Computed values

formula & space group & method & remark & total energy minus that of the Pm configuration in which 57% of pairs are unlike [meV/atom] \\
\hline
KCdFBrCl & P1, #1 & LC-ωPBE & doubtful: it includes the strain energy of another functional's geometry & 0.089 \\
BaSrCuAsO & Cm, #8 & DFT-r2SCAN & doubtful: a label or description may not fit the structure that was computed & 4.346 \\